{"formula": "Ga-Zn-O in the amorphous phase (Ga:Zn at. ratio 1:2)", "case": "O atom (neighbours Ga at 1.86 Å (which has 3 O), Zn at 2.01 Å (4 O), Zn at 2.02 Å (4 O), Zn at 2.05 Å (4 O); 3.18 Å from the defect) at an O vacancy (charge +1; the missing O was bonded to 3 Ga; nearest metals Ga at 1.6 Å, Ga at 1.9 Å, Ga at 2.4 Å, Zn at 3.5 Å and Zn at 3.7 Å)", "xc": "LAK on r2SCAN geometries", "remark": "a learned potential made the glass; this form is never the stable one in HSE06", "s-orbital spin population in the atom's PAW sphere [electrons]": 0.006, "p component of the local spin magnetization in the PAW sphere [electrons]": 0.083}
{"formula": "low-density amorphous InGaZnO4 (4.75 g/cm³)", "case": "In atom (neighbours O at 2.05, 2.05, 2.11, 2.17 and 2.38 Å; nearest metal In at 3.16 Å; 3.01 Å from the defect) at an O vacancy (charge +1; the missing O was bonded to 3 In; nearest metals In at 2.2 Å, In at 2.3 Å, In at 3.0 Å, Zn at 3.2 Å and In at 3.7 Å)", "xc": "HSE06 on r2SCAN geometries", "remark": "a learned potential made the glass; this form is never the stable one in HSE06", "s-orbital spin population in the atom's PAW sphere [electrons]": 0.009, "p component of the local spin magnetization in the PAW sphere [electrons]": 0.000, "local d spin magnetization in the PAW sphere [electrons]": 0.000}
{"formula": "amorphous In-Ga-Zn oxide (In:Ga:Zn = 1:1:4)", "case": "O atom (neighbours Zn at 1.93 Å (which has 4 O), Zn at 1.93 Å (4 O), Zn at 1.94 Å (3 O); 2.42 Å from the defect) at interstitial H (charge 0; as H on metal; nearest metals Zn at 1.8 Å, Zn at 1.8 Å, Ga at 3.1 Å, In at 3.1 Å and Zn at 3.2 Å)", "xc": "r²SCAN", "remark": "a learned potential made the glass; the structure isn't a minimum in HSE06; this form is never the stable one in HSE06", "s-orbital spin population in the atom's PAW sphere [electrons]": 0.005, "p component of the local spin magnetization in the PAW sphere [electrons]": 0.144}
{"formula": "amorphous In-Ga-Zn-O (In:Ga:Zn = 1:2:1)", "case": "Zn atom (neighbours O at 1.88, 1.92 and 2.00 Å; nearest metal Ga at 3.10 Å; 2.35 Å from the defect) at an O vacancy (charge +1; the missing O was bonded to 1 In, 1 Ga and 1 Zn; nearest metals Ga at 1.9 Å, Zn at 2.3 Å, In at 2.5 Å, Ga at 3.2 Å and Zn at 3.2 Å)", "xc": "HSE06 on r2SCAN geometries", "remark": "a learned potential made the glass; this form is never the stable one in HSE06", "s-orbital spin population in the atom's PAW sphere [electrons]": 0.003, "p component of the local spin magnetization in the PAW sphere [electrons]": 0.003, "local d spin magnetization in the PAW sphere [electrons]": 0.004}
{"formula": "amorphous In-Ga-Zn-O (In:Ga:Zn = 10:1:1)", "case": "O atom (neighbours Ga at 1.91 Å (which has 4 O), In at 2.12 Å (5 O), In at 2.19 Å (5 O); H at 2.20 Å; 2.2 Å from the defect) at interstitial H (charge 0; as H on metal; nearest metals Zn at 1.7 Å, In at 2.2 Å, In at 2.8 Å, In at 3.0 Å and Ga at 3.2 Å)", "xc": "HSE06 on r2SCAN geometries", "remark": "a learned potential made the glass; the structure isn't a minimum in HSE06; this form is never the stable one in HSE06", "s-orbital spin population in the atom's PAW sphere [electrons]": 0.007, "p component of the local spin magnetization in the PAW sphere [electrons]": 0.132}
{"formula": "amorphous In-Ga-Zn-O (In:Ga:Zn = 5:1:6)", "case": "In atom (neighbours O at 2.10, 2.13, 2.15 and 2.17 Å; nearest metal Zn at 3.01 Å; 2.05 Å from the defect) with the most spin in its sphere at an O vacancy (charge +1; the missing O was bonded to 1 In and 3 Zn; nearest metals Zn at 1.8 Å, In at 2.0 Å, Zn at 2.5 Å, Zn at 2.8 Å and Zn at 3.7 Å)", "xc": "HSE06 on r2SCAN geometries", "remark": "a learned potential made the glass; it may ionize in a larger cell; this form is never the stable one in HSE06", "s-orbital spin population in the atom's PAW sphere [electrons]": 0.104, "p component of the local spin magnetization in the PAW sphere [electrons]": 0.070, "local d spin magnetization in the PAW sphere [electrons]": 0.013}
{"formula": "In-Zn-O in the amorphous phase (In:Zn at. ratio 2:1)", "case": "O atom (neighbours Zn at 2.09 Å (which has 5 O), Zn at 2.14 Å (5 O), In at 2.22 Å (6 O), In at 2.25 Å (5 O); 2.76 Å from the defect) at an O vacancy holding one H (charge 0; as H on metal; the missing O was bonded to 3 In; nearest metals In at 2.0 Å, In at 2.0 Å, In at 2.7 Å, In at 3.4 Å and In at 3.5 Å)", "xc": "HSE06 on r2SCAN geometries", "remark": "a learned potential made the glass; it may ionize in a larger cell; this form is never the stable one in HSE06", "s-orbital spin population in the atom's PAW sphere [electrons]": 0.005, "p component of the local spin magnetization in the PAW sphere [electrons]": 0.045}
{"formula": "amorphous In-Ga-Zn-O (In:Ga:Zn = 1:1:2)", "case": "Zn atom (neighbours O at 1.92, 1.93 and 1.97 Å; nearest metal Zn at 2.61 Å; 1.98 Å from the defect) at an O vacancy (charge +1; the missing O was bonded to 1 In, 1 Ga and 2 Zn; nearest metals Zn at 1.7 Å, Zn at 2.0 Å, In at 2.3 Å, Ga at 2.9 Å and Ga at 3.7 Å)", "xc": "r²SCAN", "remark": "a learned potential made the glass; this form is never the stable one in HSE06", "s-orbital spin population in the atom's PAW sphere [electrons]": 0.029, "p component of the local spin magnetization in the PAW sphere [electrons]": 0.041, "local d spin magnetization in the PAW sphere [electrons]": 0.015}